Simulation summary

formula; space group; theory; result
C14H12Br2N2Pb; C2/c, #15; r2SCAN+rVV10; "nearest neighbours (H–C) 1.08 Å; nearest neighbours (N–C) 1.33 Å; nearest neighbours (C–C) 1.36 Å; nearest neighbours (N–Pb) 2.60 Å; nearest neighbours (H–Br) 2.72 Å"
SrSn2; Fd-3m; r²SCAN; "nearest neighbours (Sn–Sn) 3.18 Å; nearest neighbours (Sr–Sn) 3.73 Å"
GaMnCuO4; P4122, #91; r2SCAN+U; "nearest neighbours (Mn–O) 1.93 Å; nearest neighbours (Ga–O) 1.98 Å; nearest neighbours (Cu–O) 2.00 Å"
MgPoB2O6; R-3, #148; r²SCAN; "nearest neighbours (B–O) 1.38 Å; nearest neighbours (Mg–O) 2.10 Å; nearest neighbours (Po–O) 2.27 Å"
VSe3; P21/m, #11; r2SCAN+rVV10; "nearest neighbours (Se–Se) 2.28 Å; nearest neighbours (V–Se) 2.54 Å"
Y4Mg3Cu; P4/mmm; r²SCAN; "nearest neighbours (Y–Cu) 3.05 Å; nearest neighbours (Y–Mg) 3.27 Å"
NaKTeCl6; P312, #149; r2SCAN+rVV10; "nearest neighbours (Te–Cl) 2.56 Å; nearest neighbours (Na–Cl) 2.76 Å; nearest neighbours (K–Cl) 3.09 Å"
Pa2Se4I; Ima2, #46; r2SCAN+rVV10; "nearest neighbours (Pa–Se) 2.77 Å; nearest neighbours (Pa–I) 3.15 Å"
GeS2F12; Pnnm, #58; r2SCAN+rVV10; "nearest neighbours (S–F) 1.54 Å; nearest neighbours (Ge–F) 1.80 Å"
C12H24CoN18O10; P-1, #2; r2SCAN+rVV10; "nearest neighbours (O–H) 0.97 Å; nearest neighbours (N–H) 1.04 Å; nearest neighbours (C–N) 1.16 Å; nearest neighbours (Co–N) 2.03 Å"
Sn2CdS2Br2; C2/m, #12; r2SCAN+rVV10; "nearest neighbours (Cd–S) 2.60 Å; nearest neighbours (Sn–S) 2.64 Å; nearest neighbours (Cd–Br) 2.83 Å"
Nb3Bi; Pm-3n; r²SCAN; "nearest neighbours (Nb–Nb) 2.68 Å; nearest neighbours (Nb–Bi) 2.99 Å"
Cu5Sr2Si3; Ibam, #72; r²SCAN; "nearest neighbours (Cu–Si) 2.39 Å; nearest neighbours (Sr–Cu) 3.06 Å"
PtRh2Sr6; P-31m, #162; r²SCAN; "nearest neighbours (Sr–Rh) 2.96 Å; nearest neighbours (Sr–Pt) 3.06 Å"
NpLiF6; Fm-3m, #225; r²SCAN; "nearest neighbours (Li–F) 2.02 Å; nearest neighbours (Np–F) 2.07 Å"
HfTiSe4; P2/m; r2SCAN+rVV10; "nearest neighbours (Ti–Se) 2.58 Å; nearest neighbours (Hf–Se) 2.65 Å"
Pt3Ni4V; I4/mmm, #139; r²SCAN; "nearest neighbours (Ni–Pt) 2.55 Å; nearest neighbours (V–Ni) 2.55 Å"
Sc4CSe2S; P2/m, #10; r²SCAN; "nearest neighbours (Sc–C) 2.31 Å; nearest neighbours (Sc–S) 2.56 Å; nearest neighbours (Sc–Se) 2.67 Å"
Rb4AgCu3F12; I4/mmm; r2SCAN+U; "nearest neighbours (Cu–F) 1.87 Å; nearest neighbours (Ag–F) 2.05 Å; nearest neighbours (Rb–F) 2.95 Å"
Yb5Si4; Pnma, #62; r²SCAN; "nearest neighbours (Si–Si) 2.41 Å; nearest neighbours (Yb–Si) 2.87 Å"
In7Pd2Sc; I4/mmm, #139; r²SCAN; "nearest neighbours (Pd–In) 2.72 Å; nearest neighbours (In–In) 3.15 Å; nearest neighbours (Sc–In) 3.16 Å"
TlRbGe2Br6; C2/c, #15; r2SCAN+rVV10; "nearest neighbours (Ge–Br) 2.47 Å; nearest neighbours (Tl–Br) 3.25 Å; nearest neighbours (Rb–Br) 3.39 Å"
BiRhSr; P21/m, #11; r2SCAN+rVV10; "nearest neighbours (Rh–Bi) 2.69 Å; nearest neighbours (Sr–Rh) 2.98 Å"
Cs2K2OBr2; I4/mmm; r2SCAN+rVV10; "nearest neighbours (K–O) 2.62 Å; nearest neighbours (Cs–O) 2.75 Å; nearest neighbours (K–Br) 3.47 Å"